We ran DFT-r2SCAN on InGa₂CrSe₆ (C2/c) and found that its average partial charge on indium by Bader partitioning is 1.27 e, its average partial charge on gallium by Bader partitioning is 1.11 e, its average partial charge on chromium by Bader partitioning is 1.29 e and its average partial charge on selenium by Bader partitioning is -0.80 e.
When C₁₆H₆O₈Pb₂ (C2/m) is calculated with r²SCAN+rVV10, the average partial charge on lead by Bader partitioning is 1.48 e, the average partial charge on hydrogen by Bader partitioning is 0.07 e, the average partial charge on carbon by Bader partitioning is 0.42 e and the average partial charge on oxygen by Bader partitioning is -1.26 e.
When C10H16Ag2Br4N4 (P21/c) is calculated with r²SCAN+rVV10, the average partial charge on silver by Bader partitioning is 0.45 e, the average partial charge on carbon by Bader partitioning is 0.50 e, the average partial charge on nitrogen by Bader partitioning is -1.34 e, the average partial charge on hydrogen by Bader partitioning is 0.12 e and the average partial charge on bromine by Bader partitioning is -0.62 e.
We ran r²SCAN+rVV10 on La4SiBiTe2 (P2/m) and found that its average partial charge on lanthanum by Bader partitioning is 1.56 e, its average partial charge on silicon by Bader partitioning is -1.94 e, its average partial charge on bismuth by Bader partitioning is -1.58 e and its average partial charge on tellurium by Bader partitioning is -1.35 e.
When CdTcCl₆ (P3̄1m) is calculated with r²SCAN+rVV10, the average partial charge on cadmium by Bader partitioning is 1.22 e, the average partial charge on technetium by Bader partitioning is 1.71 e and the average partial charge on chlorine by Bader partitioning is -0.49 e.
When LaAuInGa2 (Imm2) is calculated with DFT-r2SCAN, the average partial charge on lanthanum by Bader partitioning is 1.54 e, the average partial charge on gold by Bader partitioning is -1.31 e, the average partial charge on indium by Bader partitioning is 0.13 e and the average partial charge on gallium by Bader partitioning is -0.18 e.
When C₁₈H₄CuF₁₀N₂O₄ (P1̄) is calculated with r²SCAN+rVV10, the average partial charge on copper by Bader partitioning is 1.20 e, the average partial charge on carbon by Bader partitioning is 0.68 e, the average partial charge on oxygen by Bader partitioning is -1.23 e, the average partial charge on nitrogen by Bader partitioning is -1.29 e, the average partial charge on hydrogen by Bader partitioning is 0.17 e and the average partial charge on fluorine by Bader partitioning is -0.66 e.
When Ca₃NpHf₂N₆ (C2/m) is calculated with DFT-r2SCAN, the average partial charge on calcium by Bader partitioning is 1.43 e, the average partial charge on neptunium by Bader partitioning is 2.06 e, the average partial charge on hafnium by Bader partitioning is 2.35 e and the average partial charge on nitrogen by Bader partitioning is -1.84 e.
When Hf₃Al₃C₅ (P6₃/mmc) is calculated with DFT-r2SCAN, the average partial charge on hafnium by Bader partitioning is 2.03 e, the average partial charge on aluminum by Bader partitioning is 2.38 e and the average partial charge on carbon by Bader partitioning is -2.65 e.
We ran DFT-r2SCAN on Na₂MgB₄N₄H₂₀ (I4₁/a) and found that its average partial charge on sodium by Bader partitioning is 0.90 e, its average partial charge on magnesium by Bader partitioning is 1.72 e, its average partial charge on boron by Bader partitioning is 1.94 e, its average partial charge on nitrogen by Bader partitioning is -1.54 e and its average partial charge on hydrogen by Bader partitioning is -0.25 e.
When K3Na(SeO4)2 (C2/c) is calculated with DFT-r2SCAN, the average partial charge on potassium by Bader partitioning is 0.88 e, the average partial charge on sodium by Bader partitioning is 0.90 e, the average partial charge on selenium by Bader partitioning is 2.95 e and the average partial charge on oxygen by Bader partitioning is -1.18 e.
We ran r²SCAN+rVV10 on K₂PdBr₂Cl₂ (Cmmm) and found that its average partial charge on potassium by Bader partitioning is 0.85 e, its average partial charge on palladium by Bader partitioning is 0.53 e, its average partial charge on bromine by Bader partitioning is -0.52 e and its average partial charge on chlorine by Bader partitioning is -0.61 e.
When CaRh₆GeAs₃ (P6̄m2) is calculated with DFT-r2SCAN, the average partial charge on calcium by Bader partitioning is 1.41 e, the average partial charge on rhodium by Bader partitioning is -0.25 e, the average partial charge on germanium by Bader partitioning is 0.45 e and the average partial charge on arsenic by Bader partitioning is -0.12 e.
We ran DFT-r2SCAN on MgPd₅Ga₂ (I4/mmm) and found that its average partial charge on magnesium by Bader partitioning is 1.60 e, its average partial charge on palladium by Bader partitioning is -0.50 e and its average partial charge on gallium by Bader partitioning is 0.45 e.
When Ca2AuSb (P4/mmm) is calculated with r²SCAN+rVV10, the average partial charge on calcium by Bader partitioning is 1.39 e, the average partial charge on gold by Bader partitioning is -1.29 e and the average partial charge on antimony by Bader partitioning is -1.50 e.
We ran DFT-r2SCAN on Sr₃HfRuO₇ (I4mm) and found that its average partial charge on strontium by Bader partitioning is 1.62 e, its average partial charge on hafnium by Bader partitioning is 2.66 e, its average partial charge on ruthenium by Bader partitioning is 1.82 e and its average partial charge on oxygen by Bader partitioning is -1.33 e.
When Ca3Au3Al8 (C2/m) is calculated with DFT-r2SCAN, the average partial charge on calcium by Bader partitioning is 1.34 e, the average partial charge on gold by Bader partitioning is -2.87 e and the average partial charge on aluminum by Bader partitioning is 0.57 e.
We ran r²SCAN+U on CsRbPuBr₆ (Cc) and found that its average partial charge on cesium by Bader partitioning is 0.87 e, its average partial charge on rubidium by Bader partitioning is 0.89 e, its average partial charge on plutonium by Bader partitioning is 2.10 e and its average partial charge on bromine by Bader partitioning is -0.64 e.
We ran r²SCAN+U on CaMn₂Si₄O₁₂ (P1) and found that its average partial charge on calcium by Bader partitioning is 1.63 e, its average partial charge on manganese by Bader partitioning is 1.92 e, its average partial charge on silicon by Bader partitioning is 3.33 e and its average partial charge on oxygen by Bader partitioning is -1.57 e.
We ran DFT-r2SCAN on Sc3HfZr4 (Pmm2) and found that its average partial charge on scandium by Bader partitioning is 0.93 e, its average partial charge on hafnium by Bader partitioning is -1.40 e and its average partial charge on zirconium by Bader partitioning is -0.35 e.
We ran DFT-r2SCAN on Ba₂MgZn₂ (C2/c) and found that its average partial charge on barium by Bader partitioning is 1.04 e, its average partial charge on magnesium by Bader partitioning is 0.40 e and its average partial charge on zinc by Bader partitioning is -1.24 e.
When CsRbHgF6 (P3m1) is calculated with DFT-r2SCAN, the average partial charge on cesium by Bader partitioning is 0.95 e, the average partial charge on rubidium by Bader partitioning is 0.93 e, the average partial charge on mercury by Bader partitioning is 1.78 e and the average partial charge on fluorine by Bader partitioning is -0.61 e.
When Na2TlNbBr8 (P-1) is calculated with r²SCAN+rVV10, the average partial charge on sodium by Bader partitioning is 0.89 e, the average partial charge on thallium by Bader partitioning is 0.71 e, the average partial charge on niobium by Bader partitioning is 2.14 e and the average partial charge on bromine by Bader partitioning is -0.58 e.
We ran r²SCAN+rVV10 on Tl₃CuTe₂Se₆ (C2/m) and found that its average partial charge on thallium by Bader partitioning is 0.51 e, its average partial charge on copper by Bader partitioning is 0.53 e, its average partial charge on tellurium by Bader partitioning is 0.82 e and its average partial charge on selenium by Bader partitioning is -0.62 e.
When anhydrite II (calcium sulfate) is calculated with DFT-r2SCAN, the average partial charge on calcium by Bader partitioning is 1.69 e, the average partial charge on sulfur by Bader partitioning is 4.10 e and the average partial charge on oxygen by Bader partitioning is -1.45 e.
We ran DFT-r2SCAN on Li₂(UO₂)₃(P₂O₇)₂ (P1̄) and found that its average partial charge on lithium by Bader partitioning is 0.92 e, its average partial charge on uranium by Bader partitioning is 3.13 e, its average partial charge on phosphorus by Bader partitioning is 3.89 e and its average partial charge on oxygen by Bader partitioning is -1.34 e.
We ran DFT-r2SCAN on LaGeBO5 (P31) and found that its average partial charge on lanthanum by Bader partitioning is 2.29 e, its average partial charge on germanium by Bader partitioning is 2.45 e, its average partial charge on boron by Bader partitioning is 2.44 e and its average partial charge on oxygen by Bader partitioning is -1.44 e.
When Nb₂FeNiSn₂ (I4̄2d) is calculated with DFT-r2SCAN, the average partial charge on niobium by Bader partitioning is 1.09 e, the average partial charge on iron by Bader partitioning is -0.88 e, the average partial charge on nickel by Bader partitioning is -1.03 e and the average partial charge on tin by Bader partitioning is -0.14 e.
We ran DFT-r2SCAN on CaLa₄Au₅ (P4/mmm) and found that its average partial charge on calcium by Bader partitioning is 1.39 e, its average partial charge on lanthanum by Bader partitioning is 1.50 e and its average partial charge on gold by Bader partitioning is -1.48 e.
We ran r²SCAN+rVV10 on CsYSe₄ (P4/nbm) and found that its average partial charge on cesium by Bader partitioning is 0.79 e, its average partial charge on yttrium by Bader partitioning is 1.93 e and its average partial charge on selenium by Bader partitioning is -0.68 e.
When K₂MnV₄O₁₂ (P2₁/c) is calculated with r²SCAN+U, the average partial charge on potassium by Bader partitioning is 0.89 e, the average partial charge on manganese by Bader partitioning is 1.68 e, the average partial charge on vanadium by Bader partitioning is 2.28 e and the average partial charge on oxygen by Bader partitioning is -1.05 e.
When SrCa₃Cu (P2₁/m) is calculated with DFT-r2SCAN, the average partial charge on strontium by Bader partitioning is 0.64 e and the average partial charge on copper by Bader partitioning is -1.80 e.